HSE06 hybrid DFT run on Sr3TaAl2O9 (space group P-3m1), Hf substituting for Sr (site 2 of 2), 1 in 9 finished: substitution energy E_sub = -4.86 eV